Calculated properties

Within HSE06, a vacancy on an O site with F incorporated, near the interface of Al₂O₃ on GaAs(001) with As termination (in amorphous Al₂O₃, 1.8 Å from interface 1, where the upper (001) face of GaAs, terminated by As, meets Al₂O₃) (remark: one site in one model; includes a wider rearrangement of the stack; its depth differs with its charge; not checked against measurements) is found to have a binding energy (positive if bound) relative to a free F atom (charge -1 before and after) of 6.22 eV, a binding energy (positive if bound) relative to a free F atom (Fermi level at mid-gap of GaAs) of 5.33 eV and a binding energy (positive if bound) relative to a free F atom (Fermi level at the CBM of GaAs) of 5.96 eV.
An N atom (in C7H12HfNO; bonded to 2 C and Hf; accepting an H bond from O) of the adsorbed product of the step O-Hf(C5H5)(NMe2)2* + H2O → O-Hf(C5H5)(NMe2)(OH)* + HNMe2 (earlier: HfCp(NMe2)3 binds at O-H and loses NMe2 as HNMe2) on hydroxylated (001) face of monoclinic-phase ZrO₂ bearing 7.5 bridging OH groups per square nanometer (adsorbed at a surface density of 0.93 × 10¹⁴ per cm²) was studied in r2SCAN+rVV10 (remark: the product may have lower forms), where its bond length N-C equals 1.45 Å, its bond length N-Hf equals 2.20 Å, its hydrogen-bond length from H to its acceptor (accepted from O) equals 1.71 Å and its height above the adsorbate-free surface's top heavy atom equals 1.8 Å.
Barium replacing zirconium (Ba_Zr) in zircon (ZrSiO₄) was studied in HSE06 (remark: a further charge may be stable), where its highest stable charge equals 0.00 e and its lowest stable charge equals -2 e.
Within HSE06, an added F atom (bonded to 1 Hf at 2.11 Å and 1 Zr at 2.16 Å with an angle of 125°; 0.7 Å into the orthorhombic Hf0.5Zr0.5O2 from the interface) at an O vacancy with added F (charge -1; 0.7 Å into the orthorhombic Hf0.5Zr0.5O2 from the interface) in a stack of orthorhombic Hf0.5Zr0.5O2(100) on amorphous SiO2 (remark: one small model of the interface; the alloy is an ordered stand-in) is found to have an intrinsic-atomic-orbital (IAO) charge of F (ground state) of -0.51 e.
An aluminum antisite on the arsenic site (Al_As) in B3 aluminum arsenide (net magnetization 1 μB (q = -1), 0 μB (q = -2)) was studied in HSE06 (remark: such values missed their lab check), where its relaxation energy (charge -1, from the geometry of charge -2) equals 0.27 eV, its Huang Rhys factor (charge -1, from the geometry of charge -2) equals 14, its effective phonon energy (charge -1, along the -1/-2 configuration coordinate) equals 18 meV, its relaxation energy (charge -2, from the geometry of charge -1) equals 0.28 eV, its Huang Rhys factor (charge -2, from the geometry of charge -1) equals 15 and its effective phonon energy (charge -2, along the -1/-2 configuration coordinate) equals 17 meV.
A surface Ge atom (bonded to 2 Ge and Si, and to W of the adsorbate; 0.5 Å below the adsorbate-free surface's top heavy atom) beside reacted WF6 (split into F5W (on Ge and Si) and F (on Si)) on bare Si0.5Ge0.5(100), with buckled dimers (p(2×2)) (coverage 0.82 per nm²) was studied in r2SCAN on r2SCAN+rVV10 geometries (remark: one random arrangement of the alloy; other products may be lower; less sure, as electrons probably drifted into a level that the hole pulls down), where its Bader charge of Ge (with the core hole, counting its charge) equals -0.49 e.
Within optB86b-vdW on r2SCAN geometries, Pd migration by the vacancy mechanism in ScAl in Pm-3m (on Sc's site, paired with a vacancy of Sc) (remark: the same calculation in r2SCAN missed its lab check; the whole cell distorts, so it may depend on the cell's size; may not be converged with the cell's size; an upper bound) is found to have an activation energy of diffusion at a fixed vacancy concentration of 1.45 eV.
The reaction O-InMe(dmp)* + H2O → O-In(OH)(dmp)* + CH4 (co-reactant's ligand exchange; following O-H* + InMe2(dmp) → O-InMe(dmp)* + CH4; the grafted In is bonded to two OH of the surface; dmp = 3-dimethylaminopropyl) on hydroxylated rutile SnO2(110), with 4.7 terminal OH and 4.7 bridging OH per nm² (1.29 nm² cell) was studied in transition-state theory on HSE06-D3(BJ)//r2SCAN+rVV10 (remark: r2SCAN+rVV10 missed its lab check on barriers; a higher saddle may lie on the way; a lower path may exist; sensitive to the slab's thickness), where its log10 of the rate of crossing the barrier in s⁻¹ (from the gas at 1 Torr, per free site, 100 °C) equals -10.2, its log10 of the rate of crossing the barrier in s⁻¹ (from the gas at 1 Torr, per free site, 200 °C) equals -7.6, its log10 of the rate of crossing the barrier in s⁻¹ (from the gas at 1 Torr, per free site, 300 °C) equals -5.9, its log10 of the rate of crossing the barrier in s⁻¹ (from the gas at 1 Torr, per free site, 400 °C) equals -4.7, its log10 of the rate constant of crossing the barrier in s⁻¹ (from the adsorbed state, 100 °C) equals -8.1 and its log10 of the rate constant of crossing the barrier in s⁻¹ (from the adsorbed state, 200 °C) equals -3.7.
Within HSE06 ΔSCF on r2SCAN+rVV10 geometries, a surface F atom (bonded to H and Zn; 0.7 Å above the adsorbate-free surface's top heavy atom; one of 2 alike) beside reacted acetic acid (split into C2H3O2 (on Zn) and H (on F)) on fluorinated wurtzite ZnO(0001), with 5.6 bridging F per nm² (adsorbed at a surface density of 0.92 × 10¹⁴ per cm²) (remark: its lab check passed, but had no case like this; the slab has an unscreened polarization field; the slab's own field lowers the top's lines by roughly 0.2 eV against the substrate's; other products may be lower) is found to have a core-level F 1s binding energy (from the vacuum level of the adsorbate-free surface, calibrated to one measured line) of 690.67 eV.
The reaction As-Se + NH3 → As-NH2 + H-Se of one molecule with one As-Se bond in amorphous As2Se3 (at one 2.41 Å bond picked as typical, with the attacked As bonded to 3 Se, and the leaving Se to 2 As at an angle of 94° to the bond) was studied in PBE0-D3(BJ) on r2SCAN+rVV10 geometries (remark: the same calculation in r2SCAN+rVV10 missed its lab check on reaction energies; a learned potential made the glass), where its reaction energy (from the free gas and the empty glass, negative if favourable) equals 1.19 eV.
Bi on S's site in 1T-HfS2 in P-3m1 was studied in HSE06, where its distance from the Bi atom to its nearest neighbour, Hf (charge +1) equals 3.16 Å, its displacement of the Bi atom from the lattice site (charge +1) equals 0.61 Å, its distance from the Bi atom to its nearest neighbour, Hf (charge 0) equals 3.00 Å, its displacement of the Bi atom from the lattice site (charge 0) equals 0.53 Å, its distance from the Bi atom to its nearest neighbour, Hf (charge -1) equals 2.88 Å and its displacement of the Bi atom from the lattice site (charge -1) equals 0.49 Å.
An ordered monolayer of the amine C12H27N (R-NH2 → RNH2*, R = dodecyl) on adsorbate-free Ir(111) surface (4.49 molecules per square nanometre, with 2 in the computational cell) was studied in BEEF-vdW on rev-vdW-DF2 geometries (remark: this kind of calculation missed its lab check; such changes were mostly too negative), where its change in work function on coating equals -3.38 eV.
An O atom (bonded to 3 In; 3.81 Å from the defect) at an O vacancy with one H 4.1 Å away (charge +1; as H on metal; the missing O was bonded to 4 In; the metals nearest to the vacant site are In at 2.2 Å, In at 2.3 Å, In at 2.5 Å, In at 2.7 Å and Zn at 2.9 Å) in amorphous indium-zinc oxide (5:1 In:Zn) was studied in LAK on r2SCAN geometries (remark: such values missed their lab check; a learned potential made the glass), where its quadrupole coupling C_Q of ¹⁷O equals 4.99 MHz.
Within rev-vdW-DF2//r2SCAN+rVV10, the reaction Ti(NMe2)4 → Ti(NMe2)3* + NMe2* (dissociative adsorption) on clean (0001) surface of Re (surface supercell of 1.05 nm²) (remark: r2SCAN+rVV10 missed its lab check on barriers) is found to have an activation barrier (from the adsorbed state) of 0.77 eV, a transition-state energy (relative to the separated reactants) of -2.24 eV, a reverse barrier of 0.24 eV and an overall barrier (largest rise from any state to a later one) of 0.77 eV.
An In atom (with a share of the trapped electrons; neighbours O at 2.13, 2.15, 2.31 and 2.49 Å; nearest metal Zn at 2.71 Å; 1.71 Å from the defect) at an O vacancy with one H 3.9 Å away (charge -1; as H on metal; the missing O was bonded to 1 In and 3 Zn; the metals nearest to the vacant site are In at 1.7 Å, Zn at 1.8 Å, In at 2.4 Å, In at 2.5 Å and Zn at 3.2 Å) in amorphous indium-zinc oxide (1:2 In:Zn) was studied in r2SCAN ΔSCF (remark: not checked against measurements; a learned potential made the glass; it may ionize in a larger cell; metals trap two of the electrons, and in HSE06 such forms are almost never as stable as charge +1; includes a lasting rearrangement of the glass; without the cell's charged background, about 0.2 eV higher per unit of positive charge), where its core-level In 3d binding-energy shift (relative to its element's mean in the defect-free film) equals -0.12 eV.
Gold at a substitutional site (Au_Ge) in α-germanium (at the measured lattice, charge -2, spin 1/2, about Cs symmetry, nucleus: Ge with 3 Ge at 2.41 to 2.46 Å and 1 Au at 2.42 Å, 3.89 Å from the atom with the most spin, mean of 2 alike) was studied in PBEsol on HSE06 geometries (remark: not a gapped ground state in this method; sensitive to the k-mesh; the isotropic part lacks core polarization), where its isotropic ⁷³Ge hyperfine coupling a equals -8.06 MHz and its axial ⁷³Ge hyperfine coupling b (A∥ = a + 2b) equals -1.51 MHz.